First-principles data

## single MoSe2 sheet placed on a single polar sheet of CuBiP2Se6, 2×2/1×1 interface, polar sheet strained to commensurability, its P toward MoSe2, Cu-side contact
r²SCAN+rVV10 results
remark: not checked against measurements
valence band maximum relative to the vacuum above (at K in the supercell's folded zone): -5.582 eV
contribution of layer 1 from the bottom to the valence band maximum: 0.00 %
contribution of layer 2 from the bottom to the valence band maximum: 100 %
lowest conduction band energy (at Γ of the folded supercell zone) minus the top vacuum energy: -4.041 eV
fraction of the CBM probability density in layer 1 from the bottom: 96 %
fraction of the CBM probability density in layer 2 from the bottom: 4 %

## a parallel bilayer of MoSe2 in AbA BcB stacking, under a vertical pressure of 1 GPa, sites lettered from the bottom, anions in capitals
r²SCAN+rVV10 results
remark: not checked against measurements
valence-band maximum (VBM) at Γ vs. vacuum above the slab: -5.317 eV
contribution of layer 1 from the bottom to the valence band maximum: 47 %
contribution of layer 2 from the bottom to the valence band maximum: 53 %
K-valley conduction band edge E_c relative to the vacuum level on the upper side: -4.071 eV
fraction of the CBM probability density in layer 1 from the bottom: 100 %
fraction of the CBM probability density in layer 2 from the bottom: 0.00 %

## 5-layer stack of WS2 in AbA BaB AcA CaC AcA stacking, stacking written from the bottom layer up, anion sites capitalized
rev-vdW-DF2 results
remark: not checked against measurements
VBM relative to the vacuum level above: -5.383 eV
conduction band edge with respect to the vacuum level above the slab: -4.325 eV

## 4-layer stack of BN in Ab Bc Ab Bc stacking, stacking written from the bottom layer up, anion sites capitalized
rev-vdW-DF2 results
remark: not checked against measurements
VBM relative to the vacuum level above: -5.903 eV
conduction band edge with respect to the vacuum level above the slab: -1.590 eV

## 5-layer MoS2 with AbA BaB AcA CbC BcB stacking, stacking written from the bottom layer up, anion sites capitalized
optB86b-vdW results
remark: not checked against measurements
VBM relative to the vacuum level above: -5.550 eV
conduction band edge with respect to the vacuum level above the slab: -4.605 eV

## 3-layer stack of GaS in AbbA BccB AbbA stacking, stacking written from the bottom layer up, anion sites capitalized
HSE06 on r²SCAN+rVV10 geometries results
remark: not checked against measurements
valence band maximum at 0.12 of the way from Γ to M relative to the upper vacuum level: -6.347 eV
contribution of layer 1 from the bottom to the valence band maximum: 24 %
contribution of layer 2 from the bottom to the valence band maximum: 52 %
contribution of layer 3 from the bottom to the valence band maximum: 24 %
conduction band edge at M with respect to the vacuum level above the slab: -3.677 eV
fraction of the CBM probability density in layer 1 from the bottom: 18 %

## 1L-MoSe2 on 1L-WSe2 (antiparallel, AbA CbC), stacking order: bottom → top, anions: uppercase, in-plane lattices: strained to match
HSE06 on r²SCAN+rVV10 geometries results
remark: not checked against measurements
K-point valence band edge referenced to the upper vacuum level: -5.508 eV
contribution of layer 1 from the bottom to the valence band maximum: 100 %
contribution of layer 2 from the bottom to the valence band maximum: 0.00 %
K-valley conduction band edge E_c relative to the vacuum level on the upper side: -3.811 eV
fraction of the CBM probability density in layer 1 from the bottom: 0.00 %
fraction of the CBM probability density in layer 2 from the bottom: 100 %

## bilayer α-In2Se3 with AcBbA BcCaB stacking (tetrahedral sides facing each other), under +1% biaxial strain, stacking listed bottom to top, anions in uppercase
LDA results
remark: not checked against measurements; a layer's own planes slip at some shifts, so it may keep its form only by symmetry
VBM relative to the vacuum level above: -6.541 eV
conduction band edge with respect to the vacuum level above the slab: -6.084 eV